First-principles data

CdPbS₂ in I-42d by r2SCAN → density ρ 5.860 g/cm3, mean distance to the closest neighbouring atom 2.632 Å, cell parameter a 6.960 Å, lattice parameter c 8.979 Å, average nearest-neighbor distance at the 4-coordinate Cd site 2.552 Å
Al₆GaN₄As₃ in R3m by r2SCAN → density ρ 4.002 g/cm3, mean distance to the closest neighbouring atom 2.044 Å, cell parameter a 3.462 Å, lattice parameter c 61.45 Å, average nearest-neighbor distance at the 4-coordinate N site 2.027 Å